Simulation summary

Within r²SCAN+D4, La3Bi5O8Te4 (P4mm) is found to have a theoretical band gap of 0.3 eV.